Computed values

Ir(111) surface carrying 5.2 adsorbed oxygen atoms per nm², with no termination before adsorption, 0.76 nm^2 surface supercell by r²SCAN+rVV10 (remark: from a provisional projection) → average O-Ir ICOHP for added O at an fcc hollow site bonded to 3 Ir -3.29 eV, mean ICOBI bond order of the O–Ir bonds of an fcc-site O adatom bonded to 3 Ir 0.44